r2SCAN predicts that a Ga atom (bonded to 5 O at 1.82 to 2.11 Å) in amorphous InGaZnO4 (defect-free, quenched sample 5) (remark: such values missed their lab check; a learned potential made the glass) has a quadrupole coupling C_Q of ⁷¹Ga of -18.1 MHz and a field-gradient asymmetry η of 0.63.